Task: estimate the PET-OMat-S (machine-learned potential) result for a neutral vacant Mn site (Va_Mn) in CsLiMnTe2 (I-4m2, tetragonal) (45 atoms per supercell, pure elements as reference) (remark: not the ground state).
Answer: E_form 0.78 eV

Task: estimate the HSE06 result for a neutral vacant Ta site (Va_Ta) (site 2 of 2) in MoTa3 (Immm, orthorhombic) (Ta-rich case, periodic cell with 36 atoms) (remark: doubtful: it includes the strain energy of another functional's geometry).
Answer: E_form 3.76 eV

Task: estimate the rMS-RPBEl result for neutral interstitial Kr (Kr_i) in Al4MgPd3Y2 (P-4m2, tetragonal) (30 atoms per supercell, pure elements as reference) (remark: doubtful: it includes the strain energy of another functional's geometry).
Answer: E_form 5.99 eV

Q: What does MACE-MPA-0+D3(BJ) (machine-learned potential) give for a neutral vacant In site (Va_In) in InLaSr2Te4 (P2/m, monoclinic) (32 atoms per supercell, pure elements as reference)?
A: The E_form is 0.25 eV.

Task: estimate the r2SCAN result for a neutral vacant Ca site (Va_Ca) in AsCaCu (P-6m2, hexagonal) (24 atoms per supercell, pure elements as reference).
Answer: E_form 3.43 eV

Task: estimate the PBEsol result for a neutral vacant W site (Va_W) in N6WZr3 (Cmc2_1, orthorhombic) (40 atoms per supercell, pure elements as reference).
Answer: E_form 4.25 eV

Task: estimate the SOGGA11 result for the neutral Ba self-interstitial (Ba_i) in Ba2GaMg4Sn3 (P-4m2, tetragonal) (30 atoms per supercell, pure elements as reference) (remark: doubtful: it includes the strain energy of another functional's geometry).
Answer: E_form 2.45 eV

Q: What does r2SCAN give for a neutral Nb vacancy (next to 3 Nb and 5 Ru) in Nb2Ru (P-3m1) (54-atom cell, Ru-rich)?
A: The E_form is 2.75 eV.

Q: What does HSE06+D3(BJ) give for a neutral Te antisite on the In site (Te_In) in AuInTe2 (Pbcn, orthorhombic) (32 atoms per supercell, pure elements as reference) (remark: doubtful: it includes the strain energy of another functional's geometry)?
A: The E_form is 2.67 eV.

Task: estimate the PBEsol result for a neutral S antisite on the Cu site (S_Cu) in CuS4Sn2 (Fd-3m, cubic) (28 atoms per supercell, pure elements as reference).
Answer: E_form 1.94 eV

Q: What does PBEsol give for the neutral Sb self-interstitial (Sb_i) in Ba6RhSb2 (P31m, trigonal) (27 atoms per supercell, pure elements as reference)?
A: The E_form is -2.15 eV.

Task: estimate the PBEsol result for a neutral Ti vacancy in MgTiPt6 (P4/mmm) (32-atom cell, from the pure elements).
Answer: E_form 4.86 eV

Q: What does vdW-DF2 give for a neutral vacant La site (Va_La) in double perovskite La2LiMoO6 (40 atoms per supercell, pure elements as reference) (remark: doubtful: it includes the strain energy of another functional's geometry)?
A: The E_form is 5.01 eV.

Task: estimate the OFR2 result for a neutral Se antisite on the Ti site (Se_Ti) (site 1 of 3) in ordered Zr0.5Ti1.5CSe (P3m1, trigonal) (32 atoms per supercell, pure elements as reference) (remark: doubtful: it includes the strain energy of another functional's geometry).
Answer: E_form 5.62 eV

Task: estimate the r²SCAN+rVV10 result for a neutral O vacancy (site 3 of 4) in MgAl4O7 (C2/c) (48-atom cell, from the pure elements).
Answer: E_form 6.93 eV

Task: estimate the r2SCAN result for a neutral vacant K site (Va_K) (16-fold site) in K8Na3Tl13 (R-3m, rhombohedral) (24 atoms per supercell, pure elements as reference).
Answer: E_form 1.03 eV